## Mg2CdAs2 (space group P-4m2)
MACE-MPA-0 (machine-learned potential) results
E_f: -0.37 eV per atom

## Ga4P2AsSb (space group I-4)
r2SCAN results
remark: doubtful: it includes the strain energy of another functional's geometry
E_f: -0.40 eV per atom

## Cd2STe (space group P3m1)
PBEsol results
E_f: -0.45 eV per atom

## LuScPBi (space group P21/m), 2 + 2 superlattice
PBEsol results
E_f: -1.12 eV per atom

## CrFe (space group Pm-3m), 1 + 1 superlattice
LDA results
remark: doubtful: it includes the strain energy of another functional's geometry
E_f: 0.17 eV per atom

## Fe2MnNiB4 (space group Pm), superlattice with a 1 + 1 repeat
PBE results
remark: doubtful: it includes the strain energy of another functional's geometry
E_f: -0.36 eV per atom

## Zn3SSe2 (space group I-4m2)
TPSS results
remark: doubtful: it includes the strain energy of another functional's geometry
E_f: -0.70 eV per atom

## Li2Al3Ag3 (space group Pmmm), 1 + 1 superlattice
r2SCAN results
E_f: -0.17 eV per atom

## ordered In0.5Ga0.5Sb (space group P3m1), superlattice with a 4 + 4 repeat
PBEsol results
E_f: -0.08 eV per atom

## Bi2SeTe2, atomically thin sheet
rev-vdW-DF2 results
E_f: -0.19 eV per atom

## AlGaCO (space group R3m), 1 + 1 superlattice
r2SCAN results
remark: doubtful: it includes the strain energy of another functional's geometry
E_f: -0.97 eV per atom

## chalcopyrite silver aluminum selenide
PBEsol+D3 results
remark: doubtful: it includes the strain energy of another functional's geometry
E_f: -0.56 eV per atom

## NiCu (space group P-3m1)
MACE-MPA-0 (machine-learned potential) results
E_f: 0.02 eV per atom

## TiMo2RuCN (space group Pmm2), 2 + 2 superlattice
rev-vdW-DF2 results
remark: doubtful: it includes the strain energy of another functional's geometry
E_f: -0.40 eV per atom

## GeSb2S4, atomically thin sheet
PET-MAD-S 1.6 (machine-learned potential) results
remark: doubtful: it includes the strain energy of another functional's geometry
E_f: -0.19 eV per atom

## HfTiTa2Nb2C6 (space group P3m1), 2 + 2 superlattice
r2SCAN results
E_f: -0.87 eV per atom

## KLaHfTiO6 (space group Pmm2), superlattice with a 2 + 2 repeat
PBEsol results
E_f: -3.29 eV per atom

## Mn2NiCuBi2 (space group P-4m2)
PBE results
remark: doubtful: it includes the strain energy of another functional's geometry
E_f: 0.25 eV per atom

## aluminum antimonate (space group P63mc)
AM05 results
remark: doubtful: it includes the strain energy of another functional's geometry
E_f: -1.74 eV per atom

## Au2CuIn (space group Pmmm)
MACE-MPA-0 (machine-learned potential) results
E_f: -0.08 eV per atom

## half-Heusler TiNiSi
PBEsol results
E_f: -0.82 eV per atom

## HfNbSi2C4 (space group P3m1), superlattice with a 1 + 1 repeat
PET-OMat-S (machine-learned potential) results
E_f: 0.05 eV per atom

## TaNb5N6 (space group P-62m)
PBEsol results
E_f: -1.35 eV per atom

## HfTaNbC3 (space group P3m1)
PBEsol results
E_f: -0.80 eV per atom